RPBE//r²SCAN+rVV10 gives the reaction Sb(CH3)3(g) → Sb(CH3)2* + CH3* (dissociative adsorption; Sb(CH3)2 goes to the Si rest atom and CH3 to the Si adatom) at an adatom and the nearest rest atom (bare Si and bare Si) on clean Si(111)-2×2 with adatoms (1.54 nm² cell) (remark: not checked against measurements; the path was followed in a higher electronic state; the surface has already gained unpaired spins) a reactant adsorption energy (negative if bound) of -0.10 eV.
HSE06-D3(BJ)//r²SCAN+rVV10 gives the etch step (*Ge)(*GeH)Ge(OH)2 + HF(g) → (*Ge)GeF(OH)2 + *GeH2 (HF breaking the Ge-Ge chain bond; once the site has reacted with 1 H2O) on Ge(110), with one H on each top Ge atom (1.36 nm² cell) (remark: not checked against measurements) an E_ads of the reactant (negative if bound) of -0.58 eV, a reaction energy from separated reactants to product of 0.39 eV and an energy of reaction from isolated reactants to product at the most favorable site sampled of 0.09 eV.
HSE06-D3(BJ)//r²SCAN+rVV10 predicts that the reaction O-Fe(iPr-amd)* + HCOOH → O-Fe(O2CH)* + HiPr-amd (co-reactant's ligand exchange; following O-H* + Fe(iPr-amd)2 → O-Fe(iPr-amd)* + HiPr-amd; the grafted Fe is bonded to one O and one OH of the surface; iPr-amd = N,N'-diisopropylacetamidinato) on α-cristobalite SiO2(101) with 4.9 single silanols per nm² (1.63 nm² cell) (remark: not checked against measurements) has a reactant adsorption energy (negative if bound) of -0.72 eV, a reaction energy from separated reactants to separated products of 0.18 eV, a best-site reaction energy including product desorption, from separated reactants to separated products (best of the sites found) of -0.06 eV, a ΔE_rxn from the separated reactants to the adsorbed products, prior to desorption of -1.16 eV and a desorption energy of the volatile product of 1.34 eV.
rev-vdW-DF2//r²SCAN+rVV10 gives the ligand transfer F* + SiCl2(CH3)2 → Cl* + SiFCl(CH3)2, which hands Cl to a top Si atom (originally bonded to 3 N and 1 F) on β-Si3N4(0001) with 6.0 F and 6.0 NH per nm² (1.50 nm² cell) (remark: not checked against measurements) a reactant adsorption energy before reaction (negative means binding) of -0.35 eV, a reaction energy from the separated reactants to the separated products of 0.16 eV, a ΔE_rxn (separated reactants → adsorbed products, before desorption) of -0.27 eV and an energy to desorb the gaseous product of 0.43 eV.
RPBE//r²SCAN+rVV10 gives the reaction H(g) + CH3* → CH2* + H2(g) (abstraction by a radical) at a surface C atom on otherwise H-terminated diamond (110) surface (H on an adjacent C, 1.07 nm² surface cell) (remark: not checked against measurements) a reactant adsorption energy (negative if bound) of 0.04 eV, a reaction energy from separated reactants to separated products of -0.63 eV, a ΔE_rxn from the separated reactants to the adsorbed products, prior to desorption of -0.60 eV and a desorption energy of the volatile product of -0.02 eV.
RPBE//r²SCAN+rVV10 predicts that the ligand transfer F* + Al(CH3)3 → CH3* + AlF(CH3)2, which hands CH3 to a top Al atom (originally bonded to 2 O and 2 F; already with 1 CH3 in place of as many F) on fluorinated α-Al2O3(0001), with 10.2 F per nm² (1.37 nm² cell) (remark: not checked against measurements; the starting surface has a lower form) has a reactant adsorption energy before reaction (negative means binding) of -0.27 eV.
HSE06-D3(BJ)//r²SCAN+rVV10 predicts that the etch step SF4(g) → F (on 1 Mg) + SF3 (on 2 Mg and 1 O), with the surface's Mg-O parted (SF4 breaking its S-F bond) on clean (100) facet of MgO (in-plane cell area of 1.41 nm²) (remark: not checked against measurements; the adsorbed state is a chemically bound adduct; the path starts from an adduct) has an E_ads of the reactant (negative if bound) of -1.34 eV.
r²SCAN+rVV10 predicts that the etch step *HfF4 + HF(g) → *HfF4-F + H (on 1 O) (HF splitting its H-F bond) on fluorinated (-111)-oriented slab of monoclinic HfO2 with 18.3 × 10¹⁴ fluorine atoms per cm² (starting geometry around one Hf atom: Hf-O bonds of 1.96, 1.98, 2.22 Å, Hf-F bonds of 2.01, 2.05, 2.14, 2.34 Å, in a cell of 1.31 nm²) (remark: not checked against measurements; the surface is metastable, as it has a lower form) has a reactant adsorption energy before reaction (negative means binding) of -0.82 eV and a reaction energy from the separated reactants to the product of 0.43 eV.
r²SCAN+rVV10 predicts that the reaction H2Se(g) → SeH* + H* (dissociative adsorption; SeH goes to the In atom and H to the P atom) at the two atoms of one dimer (bare In and bare P) on InP(001)-2×4 mixed-dimer surface, clean (simulation cell of area 2.77 nm²) (remark: not checked against measurements) has an E_ads before reaction (negative = bound) of -0.56 eV and a reaction energy relative to the separated reactants of -1.39 eV.